HSE06 run on LuTlRb2F6 (P21/c, monoclinic) finished: total magnetic moment per atom = 0.00 μB per atom